## Cl1 Cs2 H1 O1, slab model of the (010) surface, thickness t ≈ 9 Å (ordered-cell indices)
DFT (LDA) results
EA: 1.7 eV

## BeCdSe2 (Pmn21), (100) surface, 9.7 Å film
hybrid DFT (HSE06) results
EA: 3.4 eV

## CaOBr, sheet
AM05 results
EA: 4.4 eV

## FeF2 (ferrous fluoride) (C2/m, No. 12), (110) slab, slab thickness = 3.7 Å
hybrid DFT (HSE06) results
remark: not the ground state
EA: 4.4 eV

## Ag2 La1 Li1 P2, slab model of the (10-10) surface, thickness t ≈ 15 Å (ordered-cell indices)
DFT (r2SCAN) results
EA: 4.4 eV

## Br1 I1 Li2 (110) surface (I-42d, No. 122), slab thickness = 6.4 Å
DFT-PBEsol results
EA: 2.0 eV

## PbO (P63mc), sheet, 2 layers
HISS results
remark: doubtful
EA: 2.1 eV

## RbAuBr4 (rubidium tetrabromoaurate(III)) (P2_1/c, No. 14), (001) slab, slab thickness = 13.1 Å
hybrid DFT (HSE06) results
EA: 5.0 eV